First-principles data

Crystal & Space group & Theory & Remark & Result & lab value \\
\hline
PtMo2W & P4/mmm, #123 & DFT-PBEsol & - & ρ(300 K) 12.8 μΩ·cm & - \\
B1 zirconium carbide & - & DFT (r2SCAN) & - & ρ(300 K) 18.1 μΩ·cm & resistivity = 68 μΩ cm \\
Zr (zirconium) & Fm-3m, #225 & DFT-PBEsol & - & theoretical density 6.818 g/cm³; average nearest-neighbour interatomic distance 3.156 Å; lattice parameter a 4.463 Å; minimum distance from Zr to any other atom 3.156 Å & Zr (α, hcp, P63/mmc): density = 6.5 g/cm³ (298 K) \\
alpha-germanium & - & PW91 & doubtful & average DOS within approximately ±0.2 eV of the Fermi level 0.016 states/eV per atom & - \\